- CF on clean W(110), non-dissociative adsorption, θ = 0.88 nm⁻²: vdW-DF2 closest bonding distance of adsorbate C to surface W 2.12 Å